wurtzite GaN (P63mc), Cd on Ga's site next to Sc on Ga's site, charge -1 by r²SCAN (remark: such values missed their lab check) -> initial-state N 1s core-level shift ΔEB with respect to the perfect crystal for the atom at 1.3 Å from the defect centre -1.28 eV, initial-state N 1s core-level shift ΔEB with respect to the perfect crystal for the atom at 2.2 Å from the defect centre -0.83 eV, N 1s binding-energy shift from the defect-free crystal in the initial-state approximation (average of 2 atoms 2.7 Å from the defect center) -0.96 eV, N 1s binding-energy shift from the defect-free crystal in the initial-state approximation (average of 2 atoms 3.2 Å from the defect center) -0.79 eV, initial-state N 1s core-level shift ΔEB with respect to the perfect crystal for the atom at 3.6 Å from the defect centre -0.90 eV, initial-state N 1s core-level shift ΔEB with respect to the perfect crystal for the atom at 4.5 Å from the defect centre -0.12 eV
h-boron nitride, (Si_B + Al_B) complex, defect charge +1, lattice constants taken from experiment by r²SCAN (remark: such values missed their lab check) -> initial-state N 1s core-level shift ΔEB with respect to the perfect crystal for the atom at 3.1 Å from the defect centre 2.08 eV
wurtzite AlN (P63mc), Ge on Al's site next to Zr on Al's site, charge 0 by r²SCAN (remark: such values missed their lab check) -> N 1s binding-energy shift from the defect-free crystal in the initial-state approximation (average of 2 atoms 4.2 Å from the defect center) -0.59 eV, initial-state N 1s core-level shift ΔEB with respect to the perfect crystal for the atom at 5.7 Å from the defect centre -0.29 eV